crystal	symmetry	functional	result
RaSr4	I4/m	linear response in r2SCAN	electron-phonon coupling constant λ (r2SCAN) 0.20
RbMgScF6	F-43m	HSE06	computed lowest direct bandgap 9.23 eV
CsK2Au3Bi2	R-3m	HSE06	computed energy gap 1.20 eV
NaCa2AgSb2	Pmn21	a calculation of effective masses (r2SCAN on HSE06's structure, without spin-orbit coupling)	average effective mass of holes 0.32 m0; electron DOS mass 0.56 m0; smallest principal value of the conduction-band effective mass tensor 0.21 m0; electron effective mass in the heaviest direction 0.90 m0; energy separation to the next conduction band at the CBM 0.83 eV; hole density-of-states effective mass 0.42 m0